| formula | space group | system | theory | remark | result | measured |
|---|---|---|---|---|---|---|
| InTe | - | sheet, on the lattice of InSe | PBE | - | calculated band gap 1.21 eV | - |
| ordered Ga0.5Al0.5Bi | P3m1 | +3% biaxial strain in the (0001) plane | PBEsol | - | density of states within about 0.2 eV of the Fermi level 0.068 states/eV per atom; energy relative to the unstrained cell 15.29 meV/atom; mean in-plane stress, positive in tension 2.506 GPa | - |
| Cd2HgBr3I3 | I-4m2 | - | PW91 | doubtful | density of states within about 0.2 eV of the Fermi level 0.040 states/eV per atom | - |
| MgSn | R-3m | - | PET-OMat-S (machine-learned potential) | doubtful: it relaxed to a cell whose proportions differ from the given one's by over 8% | lowest optical phonon at the zone centre (negative if imaginary) 79.36 cm⁻¹ | - |
| LuIn3 | Pm-3m | - | WC | doubtful | mean Fermi velocity 7.317 10⁵ m/s | - |
| strontium orthoplumbate (Sr2PbO4) | Pbam | - | PBEsol | without LO-TO splitting | highest zone-center phonon 513 cm-1 | - |
| BaSr2MgGe2O8 | P-3m1 | - | SevenNet-0+D3(BJ) (machine-learned potential) | without LO-TO splitting | highest zone-center phonon 805 cm-1 | - |
| K2SbBiO6 | P4/mmm | at 4 GPa | PBEsol | - | volume 13.4 Å³/atom | - |
| ordered Mg0.25Cd0.5Zn0.25S | P3m1 | -3.6% uniaxial strain along [11-20], other dimensions held | PBEsol | without LO-TO splitting | highest zone-center phonon 393 cm-1 | - |
| TaSiC2 | P63mc | - | PET-MAD-S 1.6 (machine-learned potential) | - | elastic constant C44 75.07 GPa | - |
| ordered Si0.625Ge0.375 | P-43m | at 2 GPa | Tersoff (force field) | without LO-TO splitting | highest zone-center phonon 512 cm-1 | - |
| 2H-aluminum monophosphide | - | - | BLYP | - | elastic constant C33 164.9 GPa; elastic constant C44 40.84 GPa; Poisson's ratio (Hill average) 0.233; Vickers hardness (empirical estimate) 7.372 GPa; longitudinal speed of sound in a polycrystal 7.922 km/s; transverse speed of sound in a polycrystal 4.675 km/s | AlP (zincblende, F-43m): Knoop hardness = 500 kgf/mm², or 4.9 GPa |
| CuSn2ZnO4 | I4mm | - | PBE+D3(BJ) | - | formation energy -0.98 eV/atom | - |
| SnSi5C6 | P3m1 | - | LDA | - | hole mass (harmonic mean over directions) 0.618 m_e | - |
| Li2ZnSnS4 | I-42m | -1.5% uniaxial strain along [100] | LDA | - | energy relative to the unstrained cell 0.406 meV/atom; uniaxial stress, positive in tension -0.431 GPa | - |
| Ba2CrO3F | P4/nmm | - | PBE+U | - | lattice constant a 4.034 Å; lattice constant c 13.85 Å | - |
| CuAu-I ordered In0.5Ga0.5As | - | - | LDA | - | formation energy -0.25 eV/atom | - |
| PtPd3Si4 | Pm | - | PBE | - | volume 15.1 Å³/atom | - |
| alpha-quartz silicon(IV) oxide | P3121 | -1% biaxial strain in the (0001) plane | PET-OMat-S+D3(BJ) (machine-learned potential) | - | lowest optical phonon at the zone centre (negative if imaginary) 128.9 cm⁻¹ | - |
| ordered W0.5Mo0.5SeTe | P3m1 | +3% biaxial strain in the (0001) plane, other dimensions held | HSE06 | - | calculated band gap 0.71 eV | - |
| zinc tin trioxide (ZnSnO3) | C2/m | - | PBEsol | - | shortest distance from O to its first shell of neighbours 1.910 Å; longest distance from O to its first shell of neighbours 2.195 Å | - |
| 2H-carborundum | - | -0.75% uniaxial strain along [11-20] | WC | - | hole mass (harmonic mean over directions) 0.706 m_e | unstrained SiC (6H, P63mc): hole mass = 1 m_e |
| GeC3O8 | C2 | +3% biaxial strain in the (001) plane | GLLB-SC | - | electron effective mass 0.95 m_e | - |
| PbSrZr2O6 | Cm | - | MACE-MPA-0 (machine-learned potential) | - | bulk modulus 125 GPa | - |